When P4/nmm InBi(001) grown on I4₁/amd LuVO₄(110) is calculated with r2SCAN+rVV10, the shortest interfacial contact distance is 2.90 angstrom and the interfacial dipole is -0.62 eV. We ran r2SCAN+rVV10 on P6₃/mmc Ru(0001) grown on P-3m1 Ge₂Sb₂Te₅(0001) and found that its shortest interfacial contact distance is 2.57 angstrom and its interfacial dipole is 0.67 eV. We ran r2SCAN+rVV10 with HSE06 band edges on the R-3 MgTiO₃(0001)/P6₃mc CdSe(0001)A interface and found that its valence band discontinuity ΔEv (positive if higher in MgTiO₃) is -2.86 eV and its conduction band discontinuity ΔEc (positive if higher in MgTiO₃) is 0.95 eV. We ran r2SCAN+rVV10 on R-3m RbLuSe2(10-14) on P-62m SrAs(10-10) and found that its separation work is 0.69 J/m^2, its shortest interfacial contact distance is 2.82 angstrom and its interfacial dipole is 0.04 eV.